Simulation summary

[PBEsol at r2SCAN's lattice] alpha-quartz SiO2 [#154], O–Zr defect pair (O_i–Zr_Si), defect charge -2, C1 point symmetry (remark: further local modes may be missing): O–Si bond length at the defect = 1.699 angstrom